Within hybrid DFT (HSE06), a (11-20)-oriented AgS2Sc surface (#160) (3.8 Å thick layer) is found to have a calculated Eg^dir of 3.133 eV.

Within DFT (PBE), a (110)-oriented BiHfPt surface (#107) (7.2 Å thick layer) is found to have a mean NN distance of 2.816 Å, a film thickness t from the outermost nuclear positions of 4.940 Å and a shortest nearest-neighbor distance of 2.623 Å.

Within PBE+rVV10L, N3PTa2Ti2 (#139) (remark: doubtful: it includes the strain energy of another functional's geometry) is found to have a formation energy of -1.0 eV atom⁻¹.

ordered Zr0.25Ti0.75O2 (#21) was studied in DFT (r2SCAN), where its calculated maximum bandgap in the neighbourhood of the Fermi energy equals 2.628 eV and its calculated HOMO-LUMO energy gap ΔEHL equals 2.628 eV.

Within HSE06@PBE, the (010) surface of Zn3S2Se (Cc) (17.2 Å film) is found to have a VBM depth below vacuum of 6.6 eV.

Within DFT-LDA, a (11-20)-oriented AlIn2Sb3 surface (#156) (6.8 Å thick layer) is found to have a VBM depth below vacuum of 4.8 eV.

An isolated sheet of BrY (#164) (N = 3 layers) was studied in DFT-LDA, where its workfunction equals 4.7 eV.

Within hybrid DFT (HSE06), a (11-20)-oriented Al2O3 surface (#160) (7.5 Å thick layer) is found to have a calculated VBM–CBM gap of 4.9 eV. Experiment gives bulk Al2O3 (α, R-3c) a band gap of 8.7 eV (single crystal).

Within MACE-MPA-0 (machine-learned potential), GeSnO4 (P21) is found to have a highest phonon frequency at q = 0 for the cell used in the calculation of 821.9 cm⁻¹.

Within SCAN, the (101) surface of NiS (P42/mmc) (14.2 Å film) (remark: doubtful: it includes the strain energy of another functional's geometry) is found to have a surface energy per unit area of 0.9 J m-2.

Within r2SCAN+D3(BJ), an isolated sheet of S2Se4Sn3 (#2) (1-layer) is found to have a VBM depth below vacuum of 6.5 eV.

Copper on the nickel site in AlNi (#123) ((001)-oriented, in-plane biaxial strain of -1%, 1 of 16 sites doped) was studied in DFT (PBE), where its lattice constant a equals 2.864 Å, its lattice constant c equals 2.946 Å, its mean distance between the dopant and its 8 nearest neighbours equals 2.534 Å and its relative change in mean atomic volume equals 0.420 %.

Within DFT (PBE), Ni substituting for Cr in HfZr2CrN4 (R3m) (1 in 4) is found to have a lattice constant a of 3.208 Å, a lattice constant c of 30.48 Å, a mean distance between the dopant and its 6 nearest neighbours of 2.307 Å and a relative change in mean atomic volume of 1.439 %.

Within MACE-MPA-0 (machine-learned potential), neutral gallium on the aluminum site in Al2Ga2GeO8 (#12) (26-atom supercell, elemental reference states) is found to have a defect formation energy of 3.0 eV.

Within DFT (PBEsol), a (101)-oriented body-centered tetragonal In surface (16.6 Å thick layer) (remark: doubtful: it includes the strain energy of another functional's geometry) is found to have a surface energy per unit area of 0.4 J m-2. Experimentally, In (I4/mmm) has a mean surface energy of 0.6 J/m².

Within DFT-LDA, neutral tantalum on the molybdenum site in ordered Nb0.5Ta0.5MoS4 (#187) (36-atom supercell, elemental reference states) (remark: doubtful: it includes the strain energy of another functional's geometry) is found to have a defect formation energy of -0.5 eV.

RuCu4Al10 (R-3m) was studied in DFT (PBEsol), where its formation energy equals -0.2 eV atom⁻¹.

Within DFT (PBEsol), a (010)-oriented MnP-type PtSi surface (5.4 Å thick layer) is found to have a mean NN distance of 2.377 Å, a film thickness t from the outermost nuclear positions of 3.502 Å and a shortest nearest-neighbor distance of 2.360 Å.

alpha-CaF2 was studied in DFT-LDA, where its lattice constant a equals 5.332 Å. Experiment gives it a = 5.45 Å.

I8MgPb3 (#10) was studied in PET-OMat-S+D3(BJ) (machine-learned potential) (remark: without LO-TO splitting), where its maximum zone-center phonon frequency (no LO-TO splitting) equals 216 cm⁻¹.

Fe2PtPd (I4/mmm) was studied in r2SCAN+rVV10, where its average DOS within approximately ±0.2 eV of the Fermi level equals 0.577 states/eV per atom, its average Fermi velocity equals 4.836 10⁵ m/s, its spin polarisation in the vicinity of the Fermi level equals -51.72 % and its largest atomic spin magnetic moment equals 3.187 Bohr magnetons.

Within WC, W substituting for Ta (site 1 of 2) in Ta3Nb2C5 (C2/m) (16.7% W) is found to have an average DOS within approximately ±0.4 eV of the Fermi level of 0.343 states/eV per atom.

Within PBE+D3(BJ), an isolated sheet of BiSbSeTe2 (#11) (N = 3 layers) is found to have a cleaving energy of 0.4 J m-2.

A neutral Hf-on-Si antisite (site 2 of 2) in HfTiSi2O8 (I-4m2) (36-atom cell) was studied in DFT (PBE), where its average outward displacement of the defect's nearest neighbors equals 0.209 Å and its largest displacement of a host atom equals 0.487 Å.